I atom transfer from adsorbed SiI₂OH to the Si-terminated Mo₅Si₃(110) surface, leaving SiIOH* by harmonic transition-state theory on rev-vdW-DF2 (remark: this method missed its lab check on barriers) → log₁₀ of the forward rate constant kf (s⁻¹) at 200 °C 9.4, log₁₀ of the forward rate constant kf (s⁻¹) at 300 °C 9.9, log₁₀ of the forward rate constant kf (s⁻¹) at 400 °C 10.3, base-10 logarithm of the per-site reverse rate constant in s⁻¹ at 300 °C and unit coverages 1.6
thermal ALD of CuAl2 on Al/Cu-terminated θ-CuAl2(101) from Cu(hfac)2, then Al(CH3)2Cl, then H2, doses: 10 Pa for 2 s then 100 Pa for 10 s then 100 Pa for 10 s, with 5 s purges, hfac: hexafluoroacetylacetonate by a mean-field microkinetic model on r2SCAN+rVV10//rev-vdW-DF2 (worse than guessing on published processes) (remark: this model missed its lab check; the precursor already loosens a ligand as it lands; the model has no sink for the precursor's carbon, so any that stays limits growth; some by-products' volatility is assumed; saturation is unsure, as dense layers rebuild the surface; the cycles deposit an excess of the co-reactant's metal, off the film's composition, with solid C favoured; the co-reactant alone keeps depositing its own metal; not yet steady) → net number of Al atoms deposited per unit area per cycle at 400 °C 170 atoms/nm², net number of Cu atoms deposited per unit area per cycle at 400 °C 0.78 atoms/nm²
Ti on the Co site at the CSL interface between Si-terminated CoSi₂(111) and Si-terminated 3C-SiC(111), most open Co site, solute density 1/1.10 nm⁻², coincidence cell 9:13, twist 13.9°, ε(SiC) = 1.5%, 1.5% by r2SCAN meta-GGA (remark: not checked against measurements; an idealized interface, with no sites tried inside the SiC; may depend strongly on the coverage) → segregation energy from its most stable form, off the lattice sites beside an empty Co site, in bulk CoSi2 (negative if bound) 0.21 eV
monoclinic HfO₂, Ba incorporated on the Hf sublattice neighboring S incorporated on the O sublattice, charge 0, on the O site with 3 Hf at 2.04 to 2.14 Å, atom: O with 2 Hf at 1.99 to 2.02 Å and 1 Ba at 2.62 Å, 2.6 Å from the defect by HSE06 ΔSCF on r2SCAN geometries (remark: such values missed their lab check) → O 1s XPS chemical shift vs. the equivalent site in the defect-free crystal -0.80 eV, O 1s XPS chemical shift vs. the mean of all oxygen sites in the defect-free crystal -1.05 eV
reaction Ru(cyclo[CH2CHCHCHCHCH])(cymene)* → Ru(cymene)* + cyclo[CH2CHCHCHCHCH]* on Ru(0001), cymene: p-cymene by harmonic transition-state theory on RPBE//rev-vdW-DF2 (remark: an adsorbate's ring lies on the surface, and has nearly left its metal; the barrier may be far too high, as the path may not begin at the reactant's lowest pose; no saddle, as the path falls straight to the products) → log₁₀ of the forward rate constant kf (s⁻¹) at 200 °C 10.8, log₁₀ of the forward rate constant kf (s⁻¹) at 300 °C 11.3, log₁₀ of the forward rate constant kf (s⁻¹) at 400 °C 11.6
2H-WSe₂ (P6₃/mmc, no. 194), N incorporated on the Se sublattice neighboring Ta incorporated on the W sublattice, 2H polytype, at the measured lattice, charge 0, atom: W with 1 N at 2.00 Å and 5 Se at 2.53 to 2.56 Å, 2.0 Å from the defect by r2SCAN meta-GGA → net Bader charge on W in the ground state 1.31 e, defect-induced change in the Bader charge on tungsten 0.21 e
ordered Ga₀.₅Al₀.₅Sb (P4̄m2, no. 115), N incorporated on the Sb sublattice, ordered phase of the alloy, optimal growth conditions for incorporation, chemical potentials of -2.87 eV (N) and 0 eV (Sb) relative to their elemental references by r2SCAN+rVV10 with HSE06 band edges (remark: not checked against measurements) → E_form at the VBM (q = 0) 3.71 eV, E_form at the VBM (q = -1) 4.75 eV, E_form at the VBM (q = -2) 5.83 eV, defect formation energy at mid-gap 3.71 eV
near-interfacial oxygen vacancy in the Al₂O₃/Si(001) system, 1.0 Å into a-Al₂O₃ from interface 2 (lower Si(001)/a-Al₂O₃ interface), site bonded to 2 Al and 1 Si by r2SCAN meta-GGA (remark: one site in one model; shallow levels aren't counted; a nearby site is lower; a lower state of another sort isn't counted) → Fermi-level-independent charge state within the band gap of Si 0.00 e
amorphous In-Ga-Zn-O (In:Ga:Zn = 3:2:1), O atom (bonded to 1 In, 1 Ga and 1 Zn; 2.93 Å from the defect) at an O vacancy holding one H (charge +1; as H on metal; the missing O was bonded to 1 In, 1 Ga and 2 Zn; nearest metals In at 2.0 Å, Zn at 2.1 Å, Zn at 2.3 Å, Ga at 2.5 Å and In at 3.6 Å) by LAK on r2SCAN geometries (remark: such values missed their lab check; a learned potential made the glass; includes a lasting rearrangement of the glass) → ¹⁷O quadrupolar coupling constant C_Q 4.14 MHz
Si, Au substitutional neighboring a Sn substitutional, N↑ − N↓ equivalent to 1 μB at q = 0 and 0 μB at q = -1 by r2SCAN + one-dimensional multiphonon theory with HSE06 coupling (remark: the carrier changes its orbital on the way; such values missed their lab check badly, and real capture can be far faster) → direct multiphonon-emission cross section for conduction-band electron capture at 300 K, q = 0 1.3e-15 cm²
initially unpassivated TiN(100) with sulfur adsorbed to an areal density of 1.4 atoms/nm², 0.71 nm² surface cell by r2SCAN+rVV10 (remark: a rebuilt layer, which a real surface needn't reach; from a provisional projection) → avg. ICOHP (Ti–N back bonds, intact), before modification, surface Ti binding 1 added S -3.38 eV, average Ti-N back-bond ICOHP after surface modification (unbroken bonds, surface Ti with 1 added S) -2.92 eV
amorphous In-Ga-Zn oxide (In:Ga:Zn = 1:1:2), Zn atom (bonded to 4 O at 1.91 to 2.05 Å), defect-free, quenched sample 8 by r2SCAN with semicore states (remark: such values missed their lab check; a learned potential made the glass) → ⁶⁷Zn NMR quadrupolar coupling parameter C_Q -22.9 MHz
breaking of the Si-Ge bond in a cluster model of SiGe, Si(OH)F₂-GeH₃, on reaction with OH⁻ in the aqueous phase, 3 extra explicit H2O, [etchant] = 1 M, associative pathway by ωB97M-V/SMD//B3LYP-D4 (remark: this method missed its lab check; ωB97M-V's barriers for Ge and SiGe are far above those from measured etch rates) → activation free energy at 25 °C (largest rise from the reactants or any earlier minimum) 49.5 kJ/mol, lg(k/s⁻¹) per bond from Eyring theory at 25 °C and c(etchant) = 1 mol/L 4.1, log10 k_Eyring (second order, per bond, k in L mol⁻¹ s⁻¹, dilute limit, 25 °C) 9.8
clean (110) face of GaAs, neutral O atom on As's site, 1.35 nm² surface cell by rev-vdW-DF2//r2SCAN+rVV10 (remark: r2SCAN+rVV10 missed its lab check; includes a rearrangement of the surface; the dopant has lost some of that site's bonds) → energy change on moving the atom from the sixth layer to the second layer -0.36 eV
step in which adsorbed Co(CH₂CHCH₂)(CO)₃ and adsorbed H react to give adsorbed Co(CO)₃ and adsorbed CH₃CHCH₂ on Co/Si-terminated CoSi₂(110) by harmonic transition-state theory on RPBE//rev-vdW-DF2 (remark: an adsorbed state has a lower form, perhaps behind a barrier; the path may rise further; only an estimate, as no saddle converged) → log10(kf/s⁻¹) at 200 °C, per site at unit coverages 7.5, log10(kf/s⁻¹) at 300 °C, per site at unit coverages 8.3, log10(kf/s⁻¹) at 400 °C, per site at unit coverages 8.8
gallium phosphide (GaP), Sb incorporated on the Ga sublattice, charge -1, spin 1/2, about C3v symmetry, nucleus: P with 3 Ga at 2.33 to 2.34 Å, 2.99 Å from the atom with the most spin by DD-PBE0 on HSE06 geometries (remark: the isotropic part lacks core polarization) → isotropic hfcc a(³¹P) 544 MHz, anisotropic part of the ³¹P hyperfine tensor, (A∥ − a_iso)/2 28.2 MHz
H_i in a-In-Hf-Zn-O (In:Hf:Zn = 3:1:2), mean over sites, EF = Ec, versus ½H₂ by HISS (remark: a learned potential made the glass; not checked against measurements; some of its traps are shallow in r2SCAN, and may ionise in a larger cell) → ΔEf (charge -1) 0.07 eV
single oxygen vacancy with an added NH unit near the amorphous HfO₂/amorphous SiO₂ heterointerface, 1.2 angstroms inside the HfO₂ (amorphous) from interface 1 by HISS (remark: one site in one model; a nearby site is lower; a lower state of another sort isn't counted; a lower structure may be missing; the passivant doesn't stay bonded at the defect; includes a wider rearrangement of the stack; not checked against measurements) → dissociation energy into the defect plus a free NH radical (positive if bound), charge +2 conserved 2.80 eV
elementary step Si₂H₆* → SiH₃SiH₂* + H* on the Ni/Si-terminated NiSi(111) surface precovered by 0.6 iPr-dad nm⁻², 1.54 nm² cell, iPr-dad: 1,4-diisopropyl-1,4-diazabutadiene by r2SCAN+rVV10//rev-vdW-DF2 (remark: the same calculation in rev-vdW-DF2 missed its lab check on clean surfaces' barriers; an adsorbed state may be short-lived) → activation energy from the adsorbed reactant 0.04 eV
non-crystalline In-Zn oxide of metal composition In:Zn = 2:1, O atom (bonded to 3 In and 1 Zn at 1.92 to 2.29 Å), pristine structure from quench run 4 by LAK on r2SCAN geometries (remark: such values missed their lab check; a learned potential made the glass) → ¹⁷O quadrupolar coupling constant C_Q 3.29 MHz
BN (F-43m), interstitial N, net spin 2 μB at charge +1 and 1 μB at charge 0 by HISS + one-dimensional multiphonon theory with HSE06 coupling (remark: such values missed their lab check badly, and real capture can be far faster) → direct multiphonon hole capture cross-section at 300 K, charge state 0 9.3e-19 cm²
amorphous In-Ga-Zn-O (In:Ga:Zn = 1:3:6), In atom (bonded to 6 O; 3.83 Å from the defect) at an O vacancy (charge +2; the missing O was bonded to 1 Ga and 2 Zn; nearest metals Zn at 2.3 Å, Zn at 2.4 Å, Ga at 2.5 Å, Zn at 2.9 Å and Ga at 3.0 Å) by r2SCAN meta-GGA (remark: such values missed their lab check, which had only other elements; a learned potential made the glass) → C_Q (e²qQ/h) of ¹¹⁵In -235 MHz, EFG tensor asymmetry 0.88
O vacancy with added H near the interface of amorphous SiO₂ on β-Ga₂O₃(2̄01), interface 1, 1.0 Å deep in β-Ga₂O₃ by r2SCAN meta-GGA (remark: one site in one model; a nearby site is lower; a lower state of another sort isn't counted; the passivant doesn't stay bonded at the defect; the defect moves or rebonds away from this site; not checked against measurements) → energy gain on capture of a free H atom (positive if bound) without change of the charge state +2 3.88 eV
amorphous SiO2 with 4.1 OH per nm², band of the Si-O stretch of O bonded to Mo and Si (mixed with the antisymmetric Mo-O stretch of O bonded to Mo and Si; one mode per cell) at the reacting site after the step O-H* + O-MoOCl3* → (O)2MoOCl2* + HCl (earlier: MoOCl4 binds at O-H and loses Cl as HCl), 1.5 nm² cell by r2SCAN+rVV10 (remark: one small patch, and a learned potential made the glass; the product may have lower forms) → mean length of the bonds involved in the stretch 1.636 Å, bond-projected interatomic force constant in Cartesian coordinates 20.4 eV/Å², band composition (share of the assigned motion) 50 %
gas-phase dissociative ionization e⁻ + Cu(NMe2)2 → Cu(NMe2) + NMe2⁺ (rearranged) + 2 e⁻ by ωB97M-V//ωB97X-D3(BJ) (remark: not checked against measurements) → 0 K thermochemical threshold energy 8.20 eV
GaAlAs2 (P-4m2) with Zn on 12.5% of the Ga sites (1.4×10²¹ cm⁻³), ordered alloy, periodic array of neutral dopants, at the undoped r2SCAN lattice, no spin-orbit coupling by HSE06 on r2SCAN geometries (remark: this method missed its lab check) → shift of the absorption edge to higher energy 0.390 eV, optical effective mass of holes m*_opt 0.495 m_e, unscreened plasma frequency 1.95 eV
zinc oxide (ZnO), Li incorporated on the Zn sublattice neighboring N incorporated on the O sublattice, charge -1, spin 1/2, about C3v symmetry, nucleus: N with 3 Zn at 1.92 to 1.93 Å and 1 Li at 2.32 Å, part of the defect and with the most spin by HSE06 hybrid DFT → ¹⁴N isotropic hyperfine coupling constant 27.1 MHz, dipolar hyperfine coupling T of ¹⁴N (A∥ = A_iso + 2T) 37.8 MHz, CQ(¹⁴N) 5.37 MHz, asymmetry parameter of the electric-field-gradient (EFG) tensor 0.00, ∫(ρ↑ − ρ↓) dV over the atom's Voronoi cell 0.844 electrons, atomic s spin population ρs (PAW sphere) 0.020 electrons
gas-phase dissociative ionization e⁻ + TeCl(SMe) → TeCl + SMe⁺ (rearranged) + 2 e⁻ by PBE0-D3(BJ)//ωB97X-D3(BJ) (remark: not checked against measurements) → 0 K thermochemical threshold energy 10.25 eV
β-Si₃N₄(0001) with NH₂ and NH coverages of 6.0 and 6.0 nm⁻², etch step (*N)2(*NH)SiCl + H2O(g) → (*N)2(*NH)Si(OH) + HCl(g) (H2O replacing Cl), 1.50 nm² surface cell by RPBE//r2SCAN+rVV10 (remark: not checked against measurements) → initial-state adsorption energy Ead (negative for binding) -0.13 eV, ΔE_rxn with reactants and products at infinite separation -0.01 eV, reaction energy ΔE at the most favourable site found (isolated reactants to isolated products) -0.30 eV, reaction energy before product desorption (relative to isolated reactants) 0.18 eV
a single Pt adatom on monolayer WS2 by HSE06//r2SCAN+rVV10 (remark: the same calculation in r2SCAN+rVV10 missed its lab check on barriers) → lowest-barrier direction's hop activation energy 0.464 eV
magnesium oxide (MgO), B incorporated on the Mg sublattice neighboring an O-site vacancy, charge 0, spin 1/2, about Cs symmetry, nucleus: Mg with 5 O at 2.04 to 2.11 Å, 3.9 Å from the atom with the most spin by HSE06 hybrid DFT (remark: the isotropic part lacks core polarization) → isotropic part of the ²⁵Mg hyperfine tensor -25.7 MHz, axial component b of the ²⁵Mg hyperfine tensor (A∥ = A_iso + 2b) -1.61 MHz
aqueous TaO(OH)₂-OTaO(OH)₂ + H₂O₂ reaction (Ta–O cleaved, etchant O–O bond preserved, Ta₂O₅ cluster model), with 3 extra explicit water molecules and 1 M etchant, route where the new group first attaches to the metal by ωB97M-V/C-PCM//B3LYP-D4 (remark: this method missed its lab check; in ωB97M-V/SMD it lies below a neighboring minimum, so is no barrier from that side; includes the metal's uptake of water; the metal may hold too few waters; forms with a further bridge, which can be much lower, were left out) → Gibbs free energy change from the isolated reactants to the second transition state (hydrogen transfer) at 25 °C -146.0 kJ/mol